* SiO2 on Si(001) (model 2), interstitial H (charge 0; spin moment 1 μB; 0.1 Å into the Si from the interface; nearest its centre are H at 0.0 Å, Si at 1.5 Å and Si at 2.3 Å) in a stack: PBEsol on HSE06 geometries (remark: atoms' shifts narrowly missed their lab check; one small model of the interface) initial-state Si 2p binding-energy shift caused by the defect (one atom 1.5 Å from the defect's centre) -0.34 eV, initial-state Si 2p binding-energy shift caused by the defect (one atom 2.3 Å from the defect's centre) -0.12 eV, initial-state O 1s binding-energy shift caused by the defect (one atom 2.5 Å from the defect's centre) -0.02 eV, initial-state O 1s binding-energy shift caused by the defect (one atom 2.6 Å from the defect's centre) 0.03 eV, initial-state O 1s binding-energy shift caused by the defect (one atom 2.9 Å from the defect's centre) 0.02 eV, initial-state O 1s binding-energy shift caused by the defect (one atom 3.0 Å from the defect's centre) -0.03 eV